First-principles data

formula & symmetry & case & method & remark & specific surface energy [J/m^2] \\
\hline
Pb7S2Se2Te3 & P-1 & (100) surface, 8.9 Å film & HISS+SOC & doubtful: it includes the strain energy of another functional's geometry & 0.3 \\
CaRh2Si2 & I4/mmm & (100) surface, 8.1 Å film & r2SCAN & - & 1.8 \\
CoPdNi2 & P4/mmm, tetragonal & (110) surface, t_film = 5.4 Å & PBEsol & - & 2.4 \\
Zr2Ta3Ge4 & P21/c & (010) surface, 6.9 Å film & HSEsol & doubtful: it includes the strain energy of another functional's geometry & 2.5 \\
MnCo2Al3 & P4/mmm & (110) surface, 6.0 Å film & PET-OMat-S (machine-learned potential) & - & 2.0 \\
Nb4NiP & P4/mcc, tetragonal & (101) surface, t_film = 5.8 Å & PET-OMat-S (machine-learned potential) & - & 2.1 \\
La2BiS & R-3m & (10-10) surface, 7.6 Å film & HSE06 & doubtful: it includes the strain energy of another functional's geometry & 1.0 \\
Y3Rh2In & P4/mmm, tetragonal & (110) surface, t_film = 7.2 Å & LDA & doubtful: it includes the strain energy of another functional's geometry & 1.3 \\
La3NOS2 & C2/m & (100) surface, 7.8 Å film & HISS+SOC & doubtful: it includes the strain energy of another functional's geometry & 1.3 \\
AlBiO4 & Cmmm & (100) surface, 13.0 Å film & HISS+SOC & doubtful: it includes the strain energy of another functional's geometry & 2.3 \\
LaNi2Zn5 & Immm, orthorhombic & (010) surface, t_film = 10.8 Å & PBEsol & - & 1.3 \\
KLiCu2Cl4 & I222, orthorhombic & (010) surface, t_film = 11.0 Å & PBEsol & - & 0.1 \\
CoSn2 & I4/mcm, tetragonal & (101) surface, t_film = 4.1 Å & vdW-DF-C09 & doubtful: it includes the strain energy of another functional's geometry & 1.2 \\
PdNiAuIn2 & P3m1 & (11-20) surface, 8.8 Å film & r2SCAN & - & 0.9 \\
Cd5ZnO6 & C2/m, monoclinic & (010) surface, t_film = 4.9 Å & r2SCAN+D3(BJ)-ATM & - & 1.6 \\
Cu11Al & P-62m & (10-10) surface, 11.4 Å film & HSEsol & doubtful: it includes the strain energy of another functional's geometry & 1.8 \\
SrGeF6 & Fm-3m & (110) surface, 11.9 Å film & PBEsol & - & 0.5 \\
Na2CrF4 & P2_1/c, monoclinic & (010) surface, t_film = 14.0 Å & PBEsol+SOC & doubtful: it includes the strain energy of another functional's geometry & 0.4 \\
Cd2STe & Pmc2_1, orthorhombic & (010) surface, t_film = 22.5 Å & SevenNet-0+D3(BJ) (machine-learned potential) & - & 0.4 \\
Pd2NiAu & R-3m, rhombohedral & (11-20) surface, t_film = 5.5 Å & r2SCAN+rVV10 & doubtful: it includes the strain energy of another functional's geometry & 2.0 \\
GaNbO4 & I4_1md, tetragonal & (110) surface, t_film = 7.0 Å & HSE06 & - & 0.8 \\
Mo2CrRuN4 & P3m1, trigonal & (11-20) surface, t_film = 7.0 Å & MS-B86bl & doubtful: it includes the strain energy of another functional's geometry & 1.9 \\
Ti6Ru5Ir & Immm, orthorhombic & (001) surface, t_film = 12.9 Å & optB88-vdW & doubtful: it includes the strain energy of another functional's geometry & 2.7 \\
MgAl2GeN4 & I-42m, tetragonal & (100) surface, t_film = 6.8 Å & LDA & doubtful: it includes the strain energy of another functional's geometry & 3.8 \\
Ir2Co5 & C2/m, monoclinic & (001) surface, t_film = 11.2 Å & r2SCAN & - & 2.5 \\
Cs2Sb & Pnma, orthorhombic & (100) surface, t_film = 16.0 Å & PBEsol & - & 0.2 \\
Sc4Rh2AuCu & R-3m, rhombohedral & (10-10) surface, t_film = 6.6 Å & r2SCAN & - & 1.6 \\
AgCd2AlO4 & I-42m & (100) surface, 5.1 Å film & MACE-MPA-0 (machine-learned potential) & - & 1.0 \\
eta-AuSn4 & Ccce, orthorhombic & (010) surface, t_film = 11.7 Å & PBEsol & - & 0.5 \\
pyrite-type GeN2 & - & (110) surface, t_film = 6.6 Å & LDA & doubtful: it includes the strain energy of another functional's geometry & 2.7 \\
Ta5Mo & Cmmm, orthorhombic & (010) surface, t_film = 20.8 Å & SevenNet-0 (machine-learned potential) & - & 2.7 \\
Ag3Sn & I4/mmm & (100) surface, 8.4 Å film & MS0 & doubtful: it includes the strain energy of another functional's geometry & 0.8 \\